Calculated properties

[r²SCAN] random hcp Ru0.917Mo0.083 at half of a 1/3[1-100] displacement on (0001), without solute segregation (remark: not checked against measurements): γ_GSF = 921 mJ/m²
[PBEsol on r2SCAN geometries] (111) generalized stacking fault at the midpoint of the 1/6[11-2] shear in an fcc Cu0.917Al0.083 random solid solution, without solute segregation (remark: not checked against measurements): γ_GSF = 162 mJ/m²
[r²SCAN] (111) generalized stacking fault at the midpoint of the 1/6[11-2] shear in an fcc Cu0.75Au0.25 random solid solution, without solute segregation (remark: not checked against measurements): γ_GSF = 135 mJ/m²
[RPBE on r2SCAN geometries] (111) generalized stacking fault at the midpoint of the 1/6[11-2] shear in an fcc Cu0.917Mg0.083 random solid solution, without solute segregation (remark: not checked against measurements): γ_GSF = 124 mJ/m²